Simulation summary

With HISS, we obtain for a V_O–La complex (2 La in place of 2 Hf adjacent to the vacancy) near the HfO<sub>2</sub>/SiO<sub>2</sub> interface (both amorphous) (5.5 Å into the amorphous HfO2 from interface 1) (remark: one site in one model; shallow levels aren't counted; includes a wider rearrangement of the stack) a stable charge state at the VBM of amorphous HfO<sub>2</sub> of 0.00 e and a stable charge state at the CBM of amorphous HfO<sub>2</sub> of -2 e.